Computed values

[r2SCAN] Ce4CO3 (space group No. 166): 5d-projected electron count per Ce site in the occupied bands = 1.8, mean energy of the filled cerium 5d states measured from the Fermi level = -3.02 eV, 4f-projected electron count per Ce site in the occupied bands = 1.1, mean energy of the filled cerium 4f states measured from the Fermi level = -0.71 eV, 2p-projected electron count per C site in the occupied bands = 3.0, mean energy of the filled carbon 2p states measured from the Fermi level = -1.64 eV
[r2SCAN+rVV10] NH4SbF6 (space group No. 15): 5p-projected electron count per Sb site in the occupied bands = 0.8, occupied Sb 5p band center relative to the valence band maximum = -3.29 eV, 2p-projected electron count per F site in the occupied bands = 5.6, occupied F 2p band center relative to the valence band maximum = -1.21 eV
[r2SCAN] Rb2Al2As2O7 (space group No. 164): 4p-projected electron count per Rb site in the occupied bands = 6.0, occupied Rb 4p band center relative to the valence band maximum = -9.16 eV, 3p-projected electron count per Al site in the occupied bands = 0.7, occupied Al 3p band center relative to the valence band maximum = -3.35 eV, 4s-projected electron count per As site in the occupied bands = 1.3, occupied As 4s band center relative to the valence band maximum = -6.53 eV
[r2SCAN] RhPd3Ge2 (space group Pmc21): 4d-projected electron count per Pd site in the occupied bands = 9.3, mean energy of the filled palladium 4d states measured from the Fermi level = -3.49 eV, 4d-projected electron count per Rh site in the occupied bands = 8.4, mean energy of the filled rhodium 4d states measured from the Fermi level = -2.31 eV, 4s-projected electron count per Ge site in the occupied bands = 1.4, mean energy of the filled germanium 4s states measured from the Fermi level = -9.64 eV
[r2SCAN] La4Ag2ZnAl (space group No. 166): 3d-projected electron count per Zn site in the occupied bands = 9.9, mean energy of the filled zinc 3d states measured from the Fermi level = -7.20 eV, 3p-projected electron count per Al site in the occupied bands = 2.2, mean energy of the filled aluminum 3p states measured from the Fermi level = -1.27 eV
[r2SCAN] NdPdGe2 (space group No. 63): 5d-projected electron count per Nd site in the occupied bands = 2.1, mean energy of the filled neodymium 5d states measured from the Fermi level = -2.44 eV, 4d-projected electron count per Pd site in the occupied bands = 9.2, mean energy of the filled palladium 4d states measured from the Fermi level = -3.99 eV, 4s-projected electron count per Ge site in the occupied bands = 1.4, mean energy of the filled germanium 4s states measured from the Fermi level = -8.87 eV
[r2SCAN+rVV10] TlPaBr6 (space group R-3): 6s-projected electron count per Tl site in the occupied bands = 2.0, occupied Tl 6s band center relative to the valence band maximum = -3.25 eV, 6p-projected electron count per Tl site in the occupied bands = 0.8, 6d-projected electron count per Pa site in the occupied bands = 2.6, 5f-projected electron count per Pa site in the occupied bands = 1.6, occupied Pa 5f band center relative to the valence band maximum = -1.21 eV
[r2SCAN] Li3MnPtO6 (space group C2): 3d-projected electron count per Mn site in the occupied bands = 4.8, occupied Mn 3d band center relative to the valence band maximum = -3.24 eV, 5d-projected electron count per Pt site in the occupied bands = 7.4, occupied Pt 5d band center relative to the valence band maximum = -4.25 eV, 2p-projected electron count per O site in the occupied bands = 5.0, occupied O 2p band center relative to the valence band maximum = -3.06 eV
[r2SCAN] Fe7ZnAl4 (space group No. 164): 3d-projected electron count per Fe site in the occupied bands = 6.8, mean energy of the filled iron 3d states measured from the Fermi level = -2.63 eV, 3d-projected electron count per Zn site in the occupied bands = 9.9, mean energy of the filled zinc 3d states measured from the Fermi level = -7.76 eV, 3p-projected electron count per Al site in the occupied bands = 2.7, mean energy of the filled aluminum 3p states measured from the Fermi level = -3.97 eV
[r2SCAN] AgSn2 (space group No. 140): 4d-projected electron count per Ag site in the occupied bands = 9.8, mean energy of the filled silver 4d states measured from the Fermi level = -5.38 eV, 5s-projected electron count per Sn site in the occupied bands = 1.7, mean energy of the filled tin 5s states measured from the Fermi level = -6.76 eV, 5p-projected electron count per Sn site in the occupied bands = 2.5, mean energy of the filled tin 5p states measured from the Fermi level = -3.25 eV
[r2SCAN+U] AlVSbO6 (space group No. 102): 5p-projected electron count per Sb site in the occupied bands = 1.1, occupied Sb 5p band center relative to the valence band maximum = -5.35 eV, 2p-projected electron count per O site in the occupied bands = 5.0, occupied O 2p band center relative to the valence band maximum = -3.19 eV
[r2SCAN+rVV10] MFM-300(V(IV)) (C16H6O10V2): 3d-projected electron count per V site in the occupied bands = 3.0, occupied V 3d band center relative to the valence band maximum = -3.85 eV, 1s-projected electron count per H site in the occupied bands = 0.6, occupied H 1s band center relative to the valence band maximum = -6.40 eV, 2p-projected electron count per C site in the occupied bands = 2.4, occupied C 2p band center relative to the valence band maximum = -5.74 eV
[r2SCAN+rVV10] MgSb2F8 (space group No. 12): 5s-projected electron count per Sb site in the occupied bands = 1.7, occupied Sb 5s band center relative to the valence band maximum = -5.32 eV, 5p-projected electron count per Sb site in the occupied bands = 1.1, occupied Sb 5p band center relative to the valence band maximum = -4.45 eV, 2p-projected electron count per F site in the occupied bands = 5.7, occupied F 2p band center relative to the valence band maximum = -3.78 eV
[r2SCAN] GaCr3N2 (space group No. 63): 2p-projected electron count per N site in the occupied bands = 4.2, mean energy of the filled nitrogen 2p states measured from the Fermi level = -5.78 eV
[r2SCAN] ZnNi5Se8 (space group No. 216): 3d-projected electron count per Zn site in the occupied bands = 10, mean energy of the filled zinc 3d states measured from the Fermi level = -7.37 eV, 3d-projected electron count per Ni site in the occupied bands = 8.6, mean energy of the filled nickel 3d states measured from the Fermi level = -2.58 eV, 4p-projected electron count per Se site in the occupied bands = 4.6, mean energy of the filled selenium 4p states measured from the Fermi level = -3.67 eV
[r2SCAN] Zr2RuPtBi2 (space group No. 122): 6s-projected electron count per Bi site in the occupied bands = 1.6, occupied Bi 6s band center relative to the valence band maximum = -11.45 eV, 6p-projected electron count per Bi site in the occupied bands = 3.5, occupied Bi 6p band center relative to the valence band maximum = -3.22 eV
[r2SCAN+U] Li3V5O8 (space group No. 12): 3d-projected electron count per V site in the occupied bands = 3.3, occupied V 3d band center relative to the valence band maximum = -2.56 eV, 2p-projected electron count per O site in the occupied bands = 5.1, occupied O 2p band center relative to the valence band maximum = -5.32 eV
[r2SCAN] Au4InSn5 (space group No. 71): 5s-projected electron count per Sn site in the occupied bands = 1.7, mean energy of the filled tin 5s states measured from the Fermi level = -7.02 eV, 5p-projected electron count per Sn site in the occupied bands = 2.5, mean energy of the filled tin 5p states measured from the Fermi level = -3.29 eV
[r2SCAN] Sr6Ag5Sn (space group Cmmm): 4d-projected electron count per Ag site in the occupied bands = 9.9, mean energy of the filled silver 4d states measured from the Fermi level = -4.84 eV, 5s-projected electron count per Sn site in the occupied bands = 1.7, mean energy of the filled tin 5s states measured from the Fermi level = -6.90 eV, 5p-projected electron count per Sn site in the occupied bands = 4.2, mean energy of the filled tin 5p states measured from the Fermi level = -1.29 eV
[r2SCAN+rVV10] Ni2SnTe2 (space group No. 194): 3d-projected electron count per Ni site in the occupied bands = 8.9, mean energy of the filled nickel 3d states measured from the Fermi level = -2.08 eV, 5s-projected electron count per Sn site in the occupied bands = 1.6, mean energy of the filled tin 5s states measured from the Fermi level = -7.52 eV, 5p-projected electron count per Sn site in the occupied bands = 2.7, mean energy of the filled tin 5p states measured from the Fermi level = -3.60 eV
[r2SCAN] Mg2CuAuBi2 (space group No. 6): 6p-projected electron count per Bi site in the occupied bands = 4.2, mean energy of the filled bismuth 6p states measured from the Fermi level = -3.43 eV
[r2SCAN] Ba9In3N2 (space group No. 164): 5p-projected electron count per Ba site in the occupied bands = 6.0, mean energy of the filled barium 5p states measured from the Fermi level = -14.00 eV, 5s-projected electron count per In site in the occupied bands = 1.7, mean energy of the filled indium 5s states measured from the Fermi level = -4.68 eV, 5p-projected electron count per In site in the occupied bands = 3.1, mean energy of the filled indium 5p states measured from the Fermi level = -0.58 eV
[r2SCAN] NbFe4Zn (space group No. 216): 4d-projected electron count per Nb site in the occupied bands = 4.5, mean energy of the filled niobium 4d states measured from the Fermi level = -2.59 eV, 3d-projected electron count per Fe site in the occupied bands = 6.8, mean energy of the filled iron 3d states measured from the Fermi level = -2.43 eV, 3d-projected electron count per Zn site in the occupied bands = 9.9, mean energy of the filled zinc 3d states measured from the Fermi level = -7.27 eV
[r2SCAN+U] Zn2FeAl3O8 (space group No. 166): 2p-projected electron count per O site in the occupied bands = 5.2, occupied O 2p band center relative to the valence band maximum = -3.27 eV
[r2SCAN] Tm3Au3Sb4 (space group No. 220): 5p-projected electron count per Sb site in the occupied bands = 3.7, occupied Sb 5p band center relative to the valence band maximum = -2.82 eV
[r2SCAN+rVV10] K2MgSiSe4 (space group No. 121): 3p-projected electron count per K site in the occupied bands = 6.0, occupied K 3p band center relative to the valence band maximum = -13.23 eV, 3p-projected electron count per Si site in the occupied bands = 2.3, 4p-projected electron count per Se site in the occupied bands = 4.9, occupied Se 4p band center relative to the valence band maximum = -1.57 eV
[r2SCAN] RhSnAs (space group No. 14): 4s-projected electron count per As site in the occupied bands = 1.7, mean energy of the filled arsenic 4s states measured from the Fermi level = -11.08 eV, 4p-projected electron count per As site in the occupied bands = 3.3, mean energy of the filled arsenic 4p states measured from the Fermi level = -3.38 eV
[r2SCAN] CaYIn4 (space group No. 47): 4d-projected electron count per Y site in the occupied bands = 2.2, mean energy of the filled yttrium 4d states measured from the Fermi level = -1.95 eV, 5s-projected electron count per In site in the occupied bands = 1.1, mean energy of the filled indium 5s states measured from the Fermi level = -6.16 eV, 5p-projected electron count per In site in the occupied bands = 2.3, mean energy of the filled indium 5p states measured from the Fermi level = -2.87 eV
[r2SCAN] Fr2TiTe3O12 (space group No. 166): 2p-projected electron count per O site in the occupied bands = 5.0, occupied O 2p band center relative to the valence band maximum = -2.30 eV
[r2SCAN+U] RbV2WO8 (space group C2/m): 2p-projected electron count per O site in the occupied bands = 4.8, mean energy of the filled oxygen 2p states measured from the Fermi level = -4.73 eV
[r2SCAN] TaCoRuGa (space group F-43m): 4s-projected electron count per Ga site in the occupied bands = 1.1, mean energy of the filled gallium 4s states measured from the Fermi level = -7.96 eV, 4p-projected electron count per Ga site in the occupied bands = 2.5, mean energy of the filled gallium 4p states measured from the Fermi level = -4.04 eV
[r2SCAN] Nb5MoSb2 (space group No. 115): 4d-projected electron count per Nb site in the occupied bands = 4.4, mean energy of the filled niobium 4d states measured from the Fermi level = -2.26 eV, 4d-projected electron count per Mo site in the occupied bands = 5.4, mean energy of the filled molybdenum 4d states measured from the Fermi level = -2.25 eV, 5s-projected electron count per Sb site in the occupied bands = 1.3, mean energy of the filled antimony 5s states measured from the Fermi level = -10.94 eV